Calculated properties

r²SCAN gives TbCoC in P4_2/mmc a volume of 15 Å³/atom. r²SCAN predicts that ordered Mg0.5Zn0.5SnO3 in R3 has a formation energy of -2.0 eV/atom. r²SCAN predicts that Hf3Ta2Ge3C in P6_3/mcm has a shear modulus of 124 GPa and a Young's modulus of 304 GPa. RPBE predicts that the (110) full-Heusler YPd2Pb surface has an adsorption energy of H by RPBE of -0.30 eV, an adsorption energy of CO by RPBE of -0.97 eV and an adsorption energy of H less that of CO by RPBE of 0.66 eV. r²SCAN predicts that the (100) B2 RuSi surface has a work function of 4.7 eV. r²SCAN gives BiIn8Ga16Al7O48 in C2 a hole mass in the heaviest direction of 24.52 mₑ, a holes' distance to the next band at their edge of 1.27 eV, a holes' least distance to the next band, among the states near their edge of 0.92 eV and a distance from the holes' edge to the other spin's of 0.00 eV. r²SCAN predicts that ZrMn4Al8 in I4/mmm has a largest atomic moment of 2.66 μB, a magnetisation of 0.58 T, a size of the spin polarisation at Fermi level of 42 % and a lead of parallel spins over the best other order of 10 meV per magnetic atom. RPBE gives the (10-11) surface of PtCd2In in P63/mmc a surface energy of 0.6 J/m2. r²SCAN gives the (110) B2 FeRh surface (remark: on (110), C next to Fe, H to Fe and Rh) an energy of CH4's fragments side by side in r2SCAN of 0.33 eV. r²SCAN gives MgBeO2 in I-42d a magnetic moment of 0.0 μB/atom. r2SCAN+rVV10 gives Sr6Cd2O in P2_1/c a formation energy of -0.8 eV/atom. HSE06 predicts that Sn2GeO6 in P42/mnm has a computed least direct gap of 2.94 eV. r²SCAN gives Rb2ZrAs2 in Ibam a volume of 37 Å³/atom. r2SCAN+rVV10 predicts that Sc5CuIn3 in P63/mcm has a bulk modulus of 75 GPa. r²SCAN predicts that interstitial Li in MnP-type PdGe in Pnma has a binding energy of one added Li atom of -0.24 eV, a voltage for one added Li atom of -0.24 V, a volume that one added Li atom takes up of 10.3 Å³ and a change of the cell's net moment with one Li atom added of 0.00 μB. r²SCAN gives the (11-23) Zr3O2 surface in R-3c a surface energy of 1.7 J/m2. r²SCAN gives K2NiF4-type Ba2RuO4 in I4/mmm (remark: the magnetic order is undecided) a magnetic moment of 0.3 μB/atom. r2SCAN+rVV10 gives AlVO3 in R3c a volume of 9 Å³/atom. r²SCAN gives NbIrZn in P-62m a bulk modulus of 220 GPa. r²SCAN gives the (111) L12 Fe3Pt surface (remark: on (111), next to Fe) an energy of H2S's fragments side by side in r2SCAN of -2.48 eV. r2SCAN+rVV10 gives La3InC in Pm-3m a formation energy of -0.5 eV/atom. r²SCAN predicts that Ba2Fe2O7 in R3m has a formation energy of -1.7 eV/atom. r²SCAN gives Ca2GaGeN in P2_1/m a volume of 20 Å³/atom. r²SCAN gives Ti12Ga3Ge in Pmmm a formation energy of -0.4 eV/atom. r2SCAN+rVV10 gives CuCd2GaSe4 in I-4 a shear modulus of 21 GPa and a Young's modulus of 57 GPa. r2SCAN+rVV10 gives the (114) BeSiSb2 surface in I-42d a surface energy of 1.0 J/m2. r2SCAN+D4 gives the (0001) rhombohedral Bi2Se3 surface an ionization potential of 5.9 eV. GGA-PBEsol predicts that the (110) surface of CuNbO3 in C2/m has an ionization potential of 6.4 eV. band alignment (HSE06, as a correction to r2SCAN+rVV10) predicts that the (001) surface of AgIn3Sb2Te2 in P-4m2 has a margin for making hydrogen at pH 7 by HSE06 of -0.43 eV, a margin for making oxygen at pH 7 by HSE06 of -0.19 eV and a limiting margin for splitting neutral water by HSE06 at the most stable face of -0.43 eV. r²SCAN predicts that the (11-23) surface of 27R-SiC in R3m (remark: may be polar) has a surface energy of 3.3 J/m2. As measured, SiC (phase not stated) has a mean surface energy of 2.8 J/m² (ceramic). HSE06 predicts that Mg32SnC15 in Im-3m has a density of 2.67 g/cm³ and an energy above competing phases of 289 meV/atom. r²SCAN gives NbCd8Zn7Si16P32 in I-4 (remark: the magnetic order is undecided) a largest atomic moment of 0.47 μB, a magnetisation of 0.01 T and a lead of parallel spins over the best other order of 0.0 meV per magnetic atom.